| compound | symmetry | method | average volume per atom [Å3/atom] |
|---|---|---|---|
| AgTe2 | P-3m1, no. 164 | r2SCAN+rVV10 | 26.6 |
| AcAgBi2 | I4/mmm, no. 139 | r2SCAN | 30.6 |